According to transition-state theory on optB88-vdW//r2SCAN+rVV10 (no better than guessing on published processes), the initial uptake of methylsilane with no inhibitor on Si0.5Ge0.5(100)-(2×1), with one Cl on each dimer atom versus amorphous SiO2 with 4.1 OH per nm² (precursor pressure of 10 Pa) (remark: r2SCAN+rVV10 missed its lab check on sticking probabilities; first steps on ideal surfaces, not a film's selectivity; one patch of a glass that a learned potential made; the limits are for a further step that takes 1 s or no time; the slab has a lower form; this approach missed its lab check on selectivity) has a lower limit of log10 of the uptake rate on Cl-terminated SiGe over that on SiO2 (400 °C) of -9.3, a lower limit of log10 of the uptake rate on Cl-terminated SiGe over that on SiO2 (500 °C) of -9.8, a lower limit of log10 of the uptake rate on Cl-terminated SiGe over that on SiO2 (600 °C) of -10.1, a upper limit of log10 of the uptake rate on Cl-terminated SiGe over that on SiO2 (400 °C) of -0.1, a upper limit of log10 of the uptake rate on Cl-terminated SiGe over that on SiO2 (500 °C) of 0.0 and a upper limit of log10 of the uptake rate on Cl-terminated SiGe over that on SiO2 (600 °C) of 0.1.